At the level of a mean-field microkinetic model on optB88-vdW//rev-vdW-DF2 (worse than guessing on published processes), thermal ALD of Ni on Ni(111) from Ni(tmeda)Cl2, then O2, then NH3 (doses: 10 Pa for 2 s then 100 Pa for 10 s then 100 Pa for 10 s, with 5 s purges, tmeda: tetramethylethylenediamine) (remark: this model missed its lab check; the model has no sink for the precursor's carbon, so any that stays limits growth; no sign that the precursor is stable; saturation is unsure, as dense layers rebuild the surface) shows a highest temperature of the ALD window (scanned from 50 to 400 °C) of 400 °C.